| Crystal | Symmetry | Case | Functional | Result |
|---|---|---|---|---|
| Mn2PdNi3 | #10 | - | OFR2 | density of states N(E) averaged over approximately EF ± 0.2 eV 0.650 states/eV per atom; spin polarisation in the vicinity of the Fermi level -29.74 %; maximum site-projected spin moment 3.569 μ_B |
| hexagonal niobium disilicide | - | +3% (10-10) biaxial strain | rSCAN | density of states N(E) averaged over approximately EF ± 0.2 eV 0.387 states/eV per atom |
| ZrPd5Ga | #123 | +1% strain applied along the [001] axis | r2SCAN+SOC | density of states N(E) averaged over approximately EF ± 0.2 eV 0.165 states/eV per atom; elastic strain energy 0.590 meV per atom; uniaxial stress (+ tensile, − compressive) 1.105 GPa |
| iron carbide | #167 | parallel spins | PBEsol+SOC | density of states N(E) averaged over approximately EF ± 0.2 eV 0.844 states/eV per atom; maximum site-projected spin moment 1.777 μ_B; max. abs. orbital moment on a single atom 0.046 μ_B |